formula & theory & remark & Cahill-Pohl minimum thermal conductivity at 300 K [W/(m K)] & Cahill-Pohl minimum thermal conductivity at high temperature [W/(m K)] & longitudinal speed of sound [km/s] & transverse speed of sound [km/s] \\
\hline
amorphous Ge48Se32S20 & r²SCAN+rVV10 & a learned potential made the glass; its conductivities tend to be high & 0.39 & 0.40 & 2.94 & 1.64 \\
glassy As–Te–Se (14 at.% As, 74 at.% Te and 12 at.% Se) & r²SCAN+rVV10 & a learned potential made the glass; its conductivities tend to be high & 0.22 & 0.22 & 2.08 & 1.10 \\
glassy Ge–Sb–Te–S (24 at.% Ge, 8 at.% Sb, 18 at.% Te and 50 at.% S) & r²SCAN+rVV10 & a learned potential made the glass; its conductivities tend to be high & 0.31 & 0.32 & 2.56 & 1.41 \\
glassy HfWOx (Hf:W = 72:28) & r²SCAN+rVV10 & a learned potential made the glass & 0.80 & 0.87 & 4.21 & 2.30 \\
glassy SiN (atomic ratio Si:N = 48:52, 2.686 g/cm3) & r²SCAN+rVV10 & a learned potential made the glass & 1.5 & 2.1 & 9.46 & 5.63 \\
glassy titanium zirconium silicon oxide (Zr/(Ti+Zr+Si) = 0.29, Si/(Ti+Zr+Si) = 0.23) & r²SCAN+rVV10 & a learned potential made the glass & 1.1 & 1.2 & 5.68 & 3.14 \\
amorphous Si52Al28P20 oxide & r²SCAN+rVV10 & a learned potential made the glass & 1.0 & 1.2 & 5.72 & 3.38 \\
glassy BiAlTaOx (Bi:Al:Ta = 61:32:7) & r²SCAN+rVV10 & a learned potential made the glass & 0.59 & 0.62 & 3.36 & 1.79 \\
glassy ZnAlSiSnOx (Zn:Al:Si:Sn = 65:14:13:8) & r²SCAN+rVV10 & a learned potential made the glass & 1.0 & 1.2 & 5.53 & 2.81 \\
glassy In–Ge–Sb–Se (5 at.% In, 9 at.% Ge, 23 at.% Sb and 63 at.% Se) & r²SCAN+rVV10 & a learned potential made the glass; its conductivities tend to be high & 0.26 & 0.27 & 2.29 & 1.20 \\
glassy Si–Sb–Se (19 at.% Si, 27 at.% Sb and 54 at.% Se) & r²SCAN+rVV10 & a learned potential made the glass; its conductivities tend to be high & 0.25 & 0.25 & 2.20 & 1.18 \\
glassy Sb–Te (13 at.% Sb and 87 at.% Te) & r²SCAN+rVV10 & a learned potential made the glass; its conductivities tend to be high & 0.23 & 0.23 & 2.20 & 1.16 \\
glassy hafnium lanthanum oxide (La/(Hf+La) = 0.2) & r²SCAN+rVV10 & a learned potential made the glass & 0.87 & 0.96 & 4.78 & 2.43 \\
amorphous Hf66Ba18Al16 oxide & r²SCAN+rVV10 & a learned potential made the glass & 0.82 & 0.89 & 4.46 & 2.37 \\
glassy hafnium niobium oxide (Nb/(Hf+Nb) = 0.1) & r²SCAN+rVV10 & a learned potential made the glass & 0.92 & 1.0 & 4.76 & 2.46 \\
amorphous C64H36 at 2.627 g/cm³ & r²SCAN+rVV10 & a learned potential made the glass; the glass is under strong stress & 2.0 & 5.8 & 14.3 & 8.35 \\
glassy hafnium silicon oxide (Si/(Hf+Si) = 0.36) & r²SCAN+rVV10 & a learned potential made the glass & 0.90 & 0.98 & 4.48 & 2.55 \\
glassy lanthanum barium hafnium oxide (Ba/(La+Ba+Hf) = 0.18, Hf/(La+Ba+Hf) = 0.06) & r²SCAN+rVV10 & a learned potential made the glass & 0.62 & 0.65 & 4.00 & 2.04 \\
glassy Sn–Ge–Si–Te (13 at.% Sn, 13 at.% Ge, 11 at.% Si and 63 at.% Te) & r²SCAN+rVV10 & a learned potential made the glass; its conductivities tend to be high & 0.25 & 0.25 & 2.32 & 1.23 \\
amorphous As32Ge18Se31S19 & r²SCAN+rVV10 & a learned potential made the glass; its conductivities tend to be high & 0.32 & 0.32 & 2.56 & 1.39 \\
amorphous Sb38Ge20Te23Se19 & r²SCAN+rVV10 & a learned potential made the glass; its conductivities tend to be high & 0.29 & 0.30 & 2.50 & 1.38 \\
glassy Sb–Se (39 at.% Sb and 61 at.% Se) & r²SCAN+rVV10 & a learned potential made the glass; its conductivities tend to be high & 0.26 & 0.26 & 2.23 & 1.18 \\
glassy Al-Hf-Sc-O-N (cation ratio Al:Hf:Sc = 50:39:11, N/(N+O) = 0.47) & r²SCAN+rVV10 & a learned potential made the glass & 1.1 & 1.3 & 5.79 & 3.09 \\
glassy Si-Mg-O-N (cation ratio Si:Mg = 85:15, N/(N+O) = 0.5) & r²SCAN+rVV10 & a learned potential made the glass & 1.4 & 1.9 & 8.25 & 4.77 \\